Computed values

ωB97X-D3(BJ) gives gaseous BMe2(acac)⁻ (doublet, anion of: (acetylacetonato)dimethylborane) an O–B–O interatomic angle of 109 °.